First-principles data

## CuRhTe2 (space group P-3m1)
r2SCAN results
magnetization M: 0.00 Bohr magnetons per atom

## Mn3Te (space group Cmcm)
r2SCAN results
remark: the magnetic order is undecided
magnetization M: 0.70 Bohr magnetons per atom

## monoclinic potassium gallium vanadium oxide K3Ga2V3O12 (space group #15)
r2SCAN+U results
magnetization M: 0.00 Bohr magnetons per atom

## hexagonal manganese antimonide Mn3Sb (space group #194)
r2SCAN results
magnetization M: 0.00 Bohr magnetons per atom

## rhombohedral HfGeSe3 (space group #160)
r2SCAN+D4 results
magnetization M: 0.00 Bohr magnetons per atom

## BaMn2V2O8 (space group R-3)
r2SCAN+U results
magnetization M: 0.00 Bohr magnetons per atom

## LaNdO2Te (space group I4mm)
HSE06 results
remark: 4f moments left out
magnetization M: 0.00 Bohr magnetons per atom

## Cs6MnO4 (space group P63mc)
r2SCAN+U results
magnetization M: 0.00 Bohr magnetons per atom

## monoclinic InMg3Sb5Se6S6 (space group #8)
r2SCANh results
magnetization M: 0.00 Bohr magnetons per atom

## BaSnP2 (space group I-42d)
HSE06+D3 results
magnetization M: 0.00 Bohr magnetons per atom

## orthorhombic SiC (space group #55)
HSEsol results
magnetization M: 0.00 Bohr magnetons per atom

## PdP2 (space group C2/c)
r2SCAN+rVV10 results
magnetization M: 0.00 Bohr magnetons per atom

## tetragonal FeIr intermetallic (space group #123)
r2SCAN results
magnetization M: 0.00 Bohr magnetons per atom

## Li4Ag2Te3 (space group P-3m1)
r2SCAN+D4 results
magnetization M: 0.00 Bohr magnetons per atom

## rhombohedral Ti5Al3N9H2 (space group #160)
r2SCAN results
magnetization M: 0.00 Bohr magnetons per atom

## BiGaO4 (space group Cmmm)
r2SCAN results
magnetization M: 0.00 Bohr magnetons per atom

## rhombohedral AlGaGe2Si4Te2 (space group #160)
r2SCANh results
magnetization M: 0.00 Bohr magnetons per atom

## KCoO2 (space group P4/nmm)
r2SCAN+U+rVV10 results
remark: the magnetic order is undecided
magnetization M: 0.00 Bohr magnetons per atom

## hexagonal lithium vanadium sulfide LiVS2 (space group #194)
r2SCAN results
magnetization M: 0.00 Bohr magnetons per atom

## Cu3Nb7O19 (space group C2)
r2SCAN+U results
magnetization M: 0.00 Bohr magnetons per atom

## orthorhombic CoO2H (space group #62)
r2SCAN+U results
magnetization M: 0.00 Bohr magnetons per atom

## monoclinic InAsSe3 (space group #8)
r2SCAN+rVV10 results
magnetization M: 0.00 Bohr magnetons per atom

## rhombohedral iron molybdenum oxide FeMoO3 (space group #155)
r2SCAN+U results
magnetization M: 0.00 Bohr magnetons per atom

## triclinic CdMgSi2As2P2 (space group #1)
r2SCAN results
magnetization M: 0.00 Bohr magnetons per atom

## hexagonal titanium nitride TiN2 (space group #187)
r2SCAN results
magnetization M: 0.00 Bohr magnetons per atom

## orthorhombic GaCuTeSe (space group #25)
r2SCAN results
magnetization M: 0.00 Bohr magnetons per atom

## RuSbAs (space group Pmn21)
r2SCAN+rVV10 results
magnetization M: 0.00 Bohr magnetons per atom

## Ra2SrMoO6 (space group C2/m)
r2SCAN+U results
magnetization M: 0.00 Bohr magnetons per atom

## BeAl2SiO6 (space group P42/nmc)
r2SCAN results
magnetization M: 0.00 Bohr magnetons per atom

## trigonal magnesium zinc oxide MgZn7O8 (space group #156)
HSE06 results
magnetization M: 0.00 Bohr magnetons per atom

## cubic cesium bismuth indium chloride CsBiInCl6 (space group #216)
r2SCAN results
magnetization M: 0.00 Bohr magnetons per atom

## monoclinic lithium lanthanum vanadium oxide LiLa2VO6 (space group #5)
r2SCAN results
magnetization M: 0.00 Bohr magnetons per atom